Si2N2O (#36), oxygen vacancy, total spin moment of 0 μB in the 0 charge state and 1 μB in the -1 charge state; HSE06 + one-dimensional multiphonon theory (remark: such values missed their lab check badly, and real capture can be far faster); direct multiphonon capture cross-section at 300 K (electron capture at charge 0): 4.3e-16 cm²; direct multiphonon capture cross-section at 150 K (electron capture at charge 0): 6.5e-16 cm²; direct multiphonon capture cross-section at 450 K (electron capture at charge 0): 3.2e-16 cm²; direct multiphonon capture coefficient at 300 K (electron capture at charge 0): 7.5e-09 cm³/s; activation energy of the capture cross-section near 300 K (electron capture at charge 0): -0.02 eV